the reaction Ti(CH3CH(CH3)O)* → Ti(CH3C(CH3)O)* + H* on Al-terminated γ-TiAl(110) | harmonic transition-state theory on optB88-vdW//rev-vdW-DF2 (remark: the same calculation in rev-vdW-DF2 missed its lab check on barriers; the barrier may be too low, as DFT didn't follow the whole path) | log10 of the forward rate coefficient in s⁻¹ at 200 °C: 5.1 | log10 of the forward rate coefficient in s⁻¹ at 300 °C: 6.4 | log10 of the forward rate coefficient in s⁻¹ at 400 °C: 7.3 | log₁₀(k_−1/s⁻¹), reverse step, per site with θ = 1 for each reacting adsorbate, T = 300 °C: 6.6
amorphous WO3 with 4.1 OH per nm² (a model of tungsten's native oxide), MoO2Cl2 adsorbed on a full inhibitor layer of acetic acid (bound by AcOH + OH* → C2H3O2* + H2O; 3.4 per nm²), less one molecule per cell,, 1.46 nm² cell | transition-state theory on r²SCAN+rVV10 (remark: not checked against measurements; one patch of a glass that a learned potential made; with estimated vibrations) | molecular desorption activation energy from the local Arrhenius slope at 400 °C: 0.77 eV | log10(A_des / s⁻¹) for molecular desorption at 400 °C: 17.4 | common logarithm of k_des in s⁻¹ for the molecularly adsorbed species leaving intact at 250 °C: 9.9 | common logarithm of k_des in s⁻¹ for the molecularly adsorbed species leaving intact at 400 °C: 11.6 | common logarithm of k_des in s⁻¹ for the molecularly adsorbed species leaving intact at 550 °C: 12.7
dissociative electron attachment to gas-phase NBr3 yielding Br⁻ and NBr2 | CCSD(T)//ωB97X-D3(BJ) (remark: not checked against measurements) | 0 K thermochemical threshold energy: -2.08 eV
In-Ga-Zn oxide (amorphous, 5:1:3 metal atomic ratio), O atom (bonded to 3 In; 3.06 Å from the defect) at interstitial H (charge +1; as a hydroxyl; nearest metals In at 2.5 Å, In at 2.7 Å, Zn at 2.8 Å, In at 2.9 Å and In at 3.0 Å) | LAK on r²SCAN geometries (remark: such values missed their lab check; a learned potential made the glass) | oxygen-17 quadrupolar coupling C_Q: 4.46 MHz